r²SCAN on HSE06 geometries run on aluminum nitride (AlN), osmium at the aluminum position, charge +3, spin 1, about C3v symmetry, nucleus: N with 4 Al at 1.87 to 1.98 Å, 2.91 Å from the atom with the most spin (remark: in a test radical the isotropic part was over 25% off the all-electron value) finished: isotropic ¹⁴N hyperfine coupling a = -1.06 MHz, axial ¹⁴N hyperfine coupling b (A∥ = a + 2b) = 0.01 MHz
HSE run on gallium nitride (GaN), indium at the gallium position next to cadmium at the gallium position, charge 0, spin 1/2, about Cs symmetry, nucleus: N with 3 Ga at 1.94 to 1.95 Å and 1 Cd at 2.25 Å, with the most spin finished: isotropic ¹⁴N hyperfine coupling a = 20.3 MHz, axial ¹⁴N hyperfine coupling b (A∥ = a + 2b) = 26.1 MHz, quadrupole coupling eQVzz/h of ¹⁴N = 3.48 MHz, field-gradient asymmetry η = 0.00, net spin on the atom (in its Voronoi cell) = 0.534 electrons, net s spin on the atom (in its PAW sphere) = 0.014 electrons
DD-PBE0 on HSE06 geometries run on zinc blende boron nitride, boron vacancy next to silicon at the boron position, charge +1, spin 3/2, about Cs symmetry, nucleus: N with 3 B at 1.52 to 1.53 Å, 2.85 Å from the atom with the most spin, mean of 2 alike finished: isotropic ¹⁴N hyperfine coupling a = 14.9 MHz, axial ¹⁴N hyperfine coupling b (A∥ = a + 2b) = 12.1 MHz, quadrupole coupling eQVzz/h of ¹⁴N = 2.90 MHz, net spin on the atom (in its Voronoi cell) = 0.687 electrons